Q: What does DFT (PBEsol) give for TiTaO4 [P2/c]?
A: The density of states N(E) averaged over approximately EF ± 0.4 eV is 0.463 states/eV per atom, the near-EF spin polarization is 55.34 % and the largest local spin magnetic moment μ_spin is 0.713 μB.

Task: estimate the DFT (r2SCAN) result for ScIn2S4 [Imma] (+3% shear strain between [100] and [001]).
Answer: density of states N(E) averaged over approximately EF ± 0.4 eV 0.401 states/eV per atom, energy relative to the unstrained structure 1.838 meV per atom and stress in shear 0.837 GPa

Task: estimate the DFT (r2SCAN) result for Fe2Mn5Ni7 [P4/mmm] ((001)-plane biaxial strain: +2.4%).
Answer: density of states N(E) averaged over approximately EF ± 0.4 eV 0.591 states/eV per atom, near-EF spin polarization -51.33 %, largest local spin magnetic moment μ_spin 3.915 μB, energy relative to the unstrained structure 10.75 meV per atom and half-trace of the in-plane stress tensor (compression negative) 6.268 GPa

Task: estimate the DFT (r2SCAN) result for C2P13 [R-3m].
Answer: density of states N(E) averaged over approximately EF ± 0.4 eV 0.375 states/eV per atom

Q: What does r2SCAN-L give for ordered Si1.5Sn0.5C [P3m1] (at p = 4 GPa)?
A: The density of states N(E) averaged over approximately EF ± 0.4 eV is 0.113 states/eV per atom.

Task: estimate the rev-vdW-DF2 result for Al2B4N5P [P3m1].
Answer: density of states N(E) averaged over approximately EF ± 0.4 eV 0.161 states/eV per atom

Q: What does hybrid DFT (HSE06) give for AsBiP4Sc6 [C2/m]?
A: The density of states N(E) averaged over approximately EF ± 0.4 eV is 0.105 states/eV per atom.

Task: estimate the DFT (r2SCAN) result for HfPbRh [Pnma] (-0.75% axial strain in the [100] direction).
Answer: density of states N(E) averaged over approximately EF ± 0.4 eV 0.529 states/eV per atom, energy relative to the unstrained structure 0.332 meV per atom and uniaxial stress (+ tensile, − compressive) -0.568 GPa

Q: What does r2SCAN+D3(BJ) give for Mo2ZrSnS8 [Amm2]?
A: The density of states N(E) averaged over approximately EF ± 0.4 eV is 0.333 states/eV per atom, the near-EF spin polarization is 6.82 % and the largest local spin magnetic moment μ_spin is 0.785 μB.

Q: What does DFT (PBEsol) give for BiP2Y3 [P-3m1]?
A: The density of states N(E) averaged over approximately EF ± 0.4 eV is 0.293 states/eV per atom.

Task: estimate the DFT (r2SCAN) result for LaO4W [C2/c] ((010)-plane biaxial strain: +1%).
Answer: density of states N(E) averaged over approximately EF ± 0.4 eV 0.435 states/eV per atom, energy relative to the unstrained structure 1.998 meV per atom and half-trace of the in-plane stress tensor (compression negative) 2.243 GPa

Task: estimate the r2SCAN-L result for Hf2CoIn [P4/mmm] (no spin).
Answer: density of states N(E) averaged over approximately EF ± 0.4 eV 1.050 states/eV per atom

Task: estimate the DFT (PBEsol) result for NiSiV [Pnma] (+2.4% axial strain along [001] at fixed cross-section).
Answer: density of states N(E) averaged over approximately EF ± 0.4 eV 0.813 states/eV per atom, energy relative to the unstrained structure 6.978 meV per atom and uniaxial stress (+ tensile, − compressive) 7.748 GPa

Task: estimate the r2SCAN+rVV10 result for Mo3SSe7Ti [Cm] (at p = 2 GPa).
Answer: density of states N(E) averaged over approximately EF ± 0.4 eV 0.304 states/eV per atom

Task: estimate the PBEsol+SOC result for PtNi3 [I4/mmm] (spins ferromagnetic).
Answer: density of states N(E) averaged over approximately EF ± 0.4 eV 1.537 states/eV per atom, largest local spin magnetic moment μ_spin 0.625 μB and maximum absolute local orbital moment 0.085 μB

Q: What does DFT (LDA) give for CoNi4PtW6 [Amm2] ((100)-plane biaxial strain: -4.5%)?
A: The density of states N(E) averaged over approximately EF ± 0.4 eV is 0.843 states/eV per atom.

Task: estimate the hybrid DFT (HSE06) result for FeNi2Pt3 [P-1] (chemically ordered, C2/m).
Answer: density of states N(E) averaged over approximately EF ± 0.4 eV 0.345 states/eV per atom, near-EF spin polarization -27.65 % and largest local spin magnetic moment μ_spin 3.518 μB

Q: What does GFN1-xTB (tight binding) give for NbSSe7W3 [P3m1] (at p = 4.5 GPa)?
A: The density of states N(E) averaged over approximately EF ± 0.4 eV is 0.341 states/eV per atom.

Task: estimate the rSCAN result for PdNbSe [P213].
Answer: density of states N(E) averaged over approximately EF ± 0.4 eV 0.986 states/eV per atom

Q: What does DFT (r2SCAN) give for Al4Cu2NbW [C222] (chemically ordered, P-4m2)?
A: The density of states N(E) averaged over approximately EF ± 0.4 eV is 0.578 states/eV per atom and the relative energy vs. C2 ordering is 6.742 meV per atom.

Task: estimate the DFT (r2SCAN) result for CeCuHf2N4 [Cmcm] ((001)-plane biaxial strain: +1.6%).
Answer: density of states N(E) averaged over approximately EF ± 0.4 eV 0.340 states/eV per atom, near-EF spin polarization 75.86 %, largest local spin magnetic moment μ_spin 0.659 μB, energy relative to the unstrained structure 9.184 meV per atom and half-trace of the in-plane stress tensor (compression negative) 7.304 GPa

Q: What does DFT (r2SCAN) give for Cr3Hf2N7Ti2 [R3m] (at p = 12 GPa)?
A: The density of states N(E) averaged over approximately EF ± 0.4 eV is 0.259 states/eV per atom, the near-EF spin polarization is -37.56 % and the largest local spin magnetic moment μ_spin is 2.385 μB.

Q: What does AM05 give for Al6CuNi2Pt3 [Cmmm]?
A: The density of states N(E) averaged over approximately EF ± 0.4 eV is 0.351 states/eV per atom.

Q: What does rev-vdW-DF2 give for Mo3Se2Te6Ti [P3m1]?
A: The density of states N(E) averaged over approximately EF ± 0.4 eV is 0.333 states/eV per atom.

Task: estimate the DFT (PBEsol) result for ordered Pd5Se0.5S3.5 [P1] (+2% axial strain in the [010] direction).
Answer: density of states N(E) averaged over approximately EF ± 0.4 eV 0.429 states/eV per atom, energy relative to the unstrained structure 1.815 meV per atom and uniaxial stress (+ tensile, − compressive) 1.770 GPa

Task: estimate the optB88-vdW result for AsNiPt5 [P4/mmm].
Answer: density of states N(E) averaged over approximately EF ± 0.4 eV 1.085 states/eV per atom and largest local spin magnetic moment μ_spin 0.716 μB

Q: What does DFT (r2SCAN) give for NiPd7B4 [Cm] (-0.8% uniaxial strain along [001])?
A: The density of states N(E) averaged over approximately EF ± 0.4 eV is 0.275 states/eV per atom, the energy relative to the unstrained structure is 0.505 meV per atom and the uniaxial stress (+ tensile, − compressive) is -1.709 GPa.

Task: estimate the BEEF-vdW result for GePZr3 [P-1].
Answer: density of states N(E) averaged over approximately EF ± 0.4 eV 0.589 states/eV per atom

Task: estimate the TM result for OsV10 [C2/m] (remark: doubtful: the cell isn't fully relaxed).
Answer: density of states N(E) averaged over approximately EF ± 0.4 eV 1.312 states/eV per atom

Task: estimate the OFR2 result for Co2Ge3Zr [I4/mmm] ((001)-plane biaxial strain: -3%).
Answer: density of states N(E) averaged over approximately EF ± 0.4 eV 0.643 states/eV per atom

Task: estimate the DFT (LDA) result for Sn3Ge5Si6 [Cm].
Answer: density of states N(E) averaged over approximately EF ± 0.4 eV 0.089 states/eV per atom

Task: estimate the DFT (r2SCAN) result for FeB-type HfSi [Pnma].
Answer: density of states N(E) averaged over approximately EF ± 0.4 eV 0.244 states/eV per atom